Computed values

| compound | space group | method | formation energy [eV per atom] |
|---|---|---|---|
| Ca3In6Bi2Sb | C2/m | PET-OMat-S (machine-learned potential) | -0.42 |